DFT results

With PET-OMat-S (machine-learned potential), we obtain for GaHg2CuTe4 (space group I-4) a mean atomic volume of 32.2 Å^3/atom.

With r²SCAN+D4, we obtain for KLi4NBr2 (space group R-3m) a directionally averaged hole effective mass (harmonic mean) of 1.122 m_0.

Calculations on ordered Si0.5Ge0.5 (space group R-3m) (+2% (11-20) biaxial strain) with PET-OMat-S (machine-learned potential) yield a strain energy per atom of 8.826 meV/atom and an average in-plane stress (tensile positive) of 3.130 GPa.

Calculations on Au2Al2Se3Te (space group C2) with GGA-PBEsol (remark: doubtful) yield a directionally averaged hole effective mass (harmonic mean) of 0.590 m_0.

Calculations on GaPtTa (space group F-43m) (+2% [110] uniaxial strain) with DD-RSH-CAM yield a computed Eg^dir of 1.054 eV.

Calculations on BiLaBa2O6 (space group C2/m) with HSE12 (remark: without LO-TO splitting) yield a highest Γ-point phonon frequency of 682 cm^-1.

With MACE-MPA-0 (machine-learned potential), we obtain for CaGe (space group Cmcm) (-3% (001) biaxial strain) (remark: without LO-TO splitting) a highest Γ-point phonon frequency of 236 cm^-1.

With HSE06 hybrid DFT, we obtain for SnGe4Pb (space group P3m1) a N(E) within ~0.2 eV of EF of 0.058 states/eV per atom.

With BEEF-vdW, we obtain for Be2FrBO3F2 (space group R32) (-2% (0001) biaxial strain) a strain energy per atom of 8.256 meV/atom and an average in-plane stress (tensile positive) of -4.346 GPa.

With r²SCAN+rVV10, we obtain for SnB2O3Br2 (space group P31m) (remark: doubtful) a directionally averaged hole effective mass (harmonic mean) of 0.672 m_0.

With HSE06 hybrid DFT, we obtain for AlScY2S6 (space group R3) an electron effective mass of 1.05 m_0.

Calculations on CaLa2InN (space group P4/mmm) with GGA-PBEsol yield a bulk modulus K of 67 GPa.

Calculations on ordered In1.5Al0.5O3 (space group R-3) with r2SCAN meta-GGA yield a mean atomic volume of 11.8 Å^3/atom.

With PBEsol+DMFT, we obtain for NiLaAs (space group P63/mmc) a computed electronic band gap of 0.00 eV.

With HISS, we obtain for Ga2PdRh3 (space group P2/m) a computed electronic band gap of 0.00 eV.

Calculations on AlIn5As6 (space group Pmm2) with r2SCAN meta-GGA (remark: without LO-TO splitting) yield a highest Γ-point phonon frequency of 340 cm^-1.